Simulation summary

rhombohedral Pb₂Pd₃S₂ [#166], holes by r²SCAN+SOC (remark: The undoped crystal's own electrons and holes change the coefficient by 10 μV/K or more up to 10²¹ per cm³ at 300 K, up to 10²¹ at 600 K and up to 10²¹ at 900 K, and the second set's often at heavier doping and lower temperature too. Those values, of which some even have their sign reversed, hang on the overlap, and on giving electrons and holes the same relaxation time. r2SCAN can close a real gap) -> highest power factor normalised by the relaxation time at 300 K 2.0 ×10¹⁰ W/(m K² s), highest power factor normalised by the relaxation time at 600 K 0.67 ×10¹⁰ W/(m K² s)
rhombohedral Li₃VO₄·6H₂O [#146], holes by HSE06+SOC (remark: The holes are so heavy that they may hop rather than move in bands, which the calculation assumes) -> highest power factor normalised by the relaxation time at 300 K 5.3 ×10¹⁰ W/(m K² s), highest power factor normalised by the relaxation time at 600 K 4.6 ×10¹⁰ W/(m K² s), highest power factor normalised by the relaxation time at 900 K 3.6 ×10¹⁰ W/(m K² s)
hexagonal Ba₃AsN [#194], CB electrons by HSE06+SOC -> highest power factor normalised by the relaxation time at 300 K 6.1 ×10¹⁰ W/(m K² s), highest power factor normalised by the relaxation time at 600 K 23 ×10¹⁰ W/(m K² s), highest power factor normalised by the relaxation time at 900 K 46 ×10¹⁰ W/(m K² s)
monoclinic Ag₂As₃ [#12], CB electrons by r²SCAN+SOC (remark: The undoped crystal's own electrons and holes change the coefficient by 10 μV/K or more up to 10¹⁹ per cm³ at 600 K and up to 10¹⁹ at 900 K, and the second set's often at heavier doping and lower temperature too. Those values hang on the gap, and on giving electrons and holes the same relaxation time. r2SCAN usually makes a gap too narrow. HSE06 gives these bands a gap of 0.75 eV) -> maximum S²σ/τ at 300 K for abs(S) ≥ 100 μV/K 9.5 ×10¹⁰ W/(m K² s)